[HSE06+D3(BJ)] At2 Br1 [C2]: calculated smallest valence-to-conduction band gap at the same k-point = 1.661 eV
[hybrid DFT (HSE06)] Si1 Sr2 [Pnma], (110) surface, 4.3 Å thick film (remark: doubtful): calculated smallest valence-to-conduction band gap at the same k-point = 0.359 eV
[HISS] SnBiSbTe4 [P2/m]: calculated smallest valence-to-conduction band gap at the same k-point = 0.751 eV, hole effective mass mh* harmonically averaged over directions = 0.139 m_e
[HSE12] Bi1 In3 Se6 [P2_1/m], (010) surface, 4.1 Å thick film: calculated smallest valence-to-conduction band gap at the same k-point = 2.577 eV